{"compound": "MgFe2O4", "space_group": "Imma", "method": "PBE+D3", "remark": "D3 may have made this false; in the model cell's axes, which needn't be the real crystal's", "elastic tensor component C11 [GPa]": 253, "elastic tensor component C12 [GPa]": 101, "elastic tensor component C13 [GPa]": 111, "elastic tensor component C33 [GPa]": 231, "elastic tensor component C44 [GPa]": 87.9, "elastic tensor component C66 [GPa]": 53.9}
{"compound": "Cs", "space_group": "Im-3m", "method": "HSE06 hybrid DFT", "remark": "from a calculation that gave no moduli", "elastic tensor component C11 [GPa]": 2.2, "elastic tensor component C12 [GPa]": 1.9, "elastic tensor component C13 [GPa]": 1.9, "elastic tensor component C33 [GPa]": 2.2, "elastic tensor component C44 [GPa]": 1.4, "elastic tensor component C66 [GPa]": 1.4, "observed": "C11 2.47 GPa (bcc, single crystal, 78 K), C12 2.06 GPa (cubic, single crystal, 78 K), C44 1.5 GPa (bcc, 298 K)"}
{"compound": "Re3B", "space_group": "Cmcm", "method": "DFT (PBEsol)", "remark": "from a calculation that gave no moduli", "elastic tensor component C11 [GPa]": 623, "elastic tensor component C12 [GPa]": 284, "elastic tensor component C13 [GPa]": 277, "elastic tensor component C33 [GPa]": 593, "elastic tensor component C44 [GPa]": -45.0, "elastic tensor component C66 [GPa]": 246}
{"compound": "B4C", "space_group": "Cm", "method": "r2SCAN+rVV10", "remark": "in the model cell's axes, which needn't be the real crystal's", "elastic tensor component C11 [GPa]": 522, "elastic tensor component C12 [GPa]": 99.4, "elastic tensor component C13 [GPa]": 93.8, "elastic tensor component C33 [GPa]": 578, "elastic tensor component C44 [GPa]": 215, "elastic tensor component C66 [GPa]": 197}